Simulation summary

| Compound | Symmetry | Case | Functional | Remark | Result |
|---|---|---|---|---|---|
| tetragonal AgPt2Zn | P4/mmm | Cd incorporated on the Ag sublattice (Cd_Ag), 1 in 8 | PW91 | - | density of states within about 0.4 eV of the Fermi level 0.403 states/eV per atom |
| monoclinic CMoW | P2_1/c | - | GGA-PBEsol | - | density of states within about 0.4 eV of the Fermi level 0.516 states/eV per atom |
| cubic Ag2CdMg | Fm-3m | neutral Mg on the Cd site (Mg_Cd), 32-atom cell | GGA-PBEsol | - | density of states within about 0.4 eV of the Fermi level 0.279 states/eV per atom |
| trigonal AlAs3InSc | P3m1 | - | DFT-LDA | - | density of states within about 0.4 eV of the Fermi level 0.313 states/eV per atom |
| orthorhombic N2NbTa | Imm2 | - | GGA-PBE | - | density of states within about 0.4 eV of the Fermi level 0.090 states/eV per atom; shear modulus (Hill average) 228.2 GPa; Young's modulus (Hill average) 555.1 GPa; Poisson's ratio (Hill average) 0.216 |
| tetragonal Au6MoPt6W3 | I4mm | - | GGA-PBE | - | density of states within about 0.4 eV of the Fermi level 1.461 states/eV per atom |
| MoRu2Al | Fm-3m | In substituting for Al, 1 in 8 | DFT-LDA | - | density of states within about 0.4 eV of the Fermi level 0.776 states/eV per atom |
| cubic C3GeSi4 | P-43m | - | WC | doubtful | density of states within about 0.4 eV of the Fermi level 0.116 states/eV per atom |
| hexagonal N3TaV2 | P-6m2 | O incorporated on the N sublattice (O_N) (next to 6 V), 8.33% O | rSCAN | - | density of states within about 0.4 eV of the Fermi level 0.135 states/eV per atom |
| tetragonal Cd3CuTh8 | P422 | Au incorporated on the Cd sublattice (Au_Cd) (site 3 of 3), 1 in 6 | GGA-PBEsol | - | density of states within about 0.4 eV of the Fermi level 1.222 states/eV per atom |
| orthorhombic B4RuZn | Pmm2 | neutral missing Ru atom (V_Ru), 24-atom cell | GGA-PBE | - | density of states within about 0.4 eV of the Fermi level 0.355 states/eV per atom |
| MnP-type palladium monogermanide | - | (010)-oriented surface, 5.3 Å film | optB88-vdW | - | density of states within about 0.4 eV of the Fermi level 0.432 states/eV per atom |
| hexagonal Au2Ga2In | P6_3/mmc | - | GGA-PBE | - | density of states within about 0.4 eV of the Fermi level 0.363 states/eV per atom |
| hexagonal AlMg3 | P6_3/mmc | - | revPBE+D3(BJ) | - | density of states within about 0.4 eV of the Fermi level 0.426 states/eV per atom |
| hcp osmium | - | neutral monovacancy (V_Os), 36-atom cell | GGA-PBE | - | density of states within about 0.4 eV of the Fermi level 0.664 states/eV per atom |
| orthorhombic C2Ge4Si3Sn3 | Pmm2 | - | GGA-PBEsol | - | density of states within about 0.4 eV of the Fermi level 0.155 states/eV per atom |
| trigonal MoS3SeTa | P3m1 | - | DFT-LDA | - | density of states within about 0.4 eV of the Fermi level 0.344 states/eV per atom |
| Hf2ZrNbN4 | Cmmm | - | GGA-PBEsol | - | density of states within about 0.4 eV of the Fermi level 0.351 states/eV per atom |
| monoclinic CoFe2Ni2 | Cm | Mn incorporated on the Fe sublattice (Mn_Fe) (next to 2 Co, 4 Fe and 6 Ni), 16.7% Mn | GGA-PBE | doubtful: the average over energy may be far from the value at the Fermi level itself, and can even change the other way | density of states within about 0.4 eV of the Fermi level 1.100 states/eV per atom |
| rhombohedral CHfNSc | R3m | - | r²SCAN+rVV10 | doubtful: the average over energy may be far from the value at the Fermi level itself, and can even change the other way | density of states within about 0.4 eV of the Fermi level 0.088 states/eV per atom |
| tetragonal Al2Au2Th | P4/nmm | neutral missing Au atom (V_Au) (4-fold site), 30-atom cell | r²SCAN | - | density of states within about 0.4 eV of the Fermi level 0.438 states/eV per atom |
| Li2AuP | P-3m1 | under +1.2% of biaxial strain in the (0001) plane (on the ordered crystal's own axes) | TPSS | - | density of states within about 0.4 eV of the Fermi level 0.083 states/eV per atom |
| hexagonal Cr4NbTa | P6_3mc | - | GGA-PBEsol | - | density of states within about 0.4 eV of the Fermi level 1.005 states/eV per atom; energy of mixing from TaCr2 and NbCr2 in the P63/mmc structure 0.054 meV/atom |
| Ti8Al4CN3 | P-3m1 | Ga substituting for Al (site 1 of 2), 25% Ga | GGA-PBEsol | - | density of states within about 0.4 eV of the Fermi level 0.433 states/eV per atom |